DFT results

| Formula | Space group | Theory | Remark | Maximum zone-center phonon frequency (no LO-TO splitting) [cm⁻¹] |
|---|---|---|---|---|
| TiNiAg | I4mm | HSE12s | without LO-TO splitting | 265 |
| InGa2AlSb4 | I-4, tetragonal | PET-OMAD-S (machine-learned potential) | without LO-TO splitting | 296 |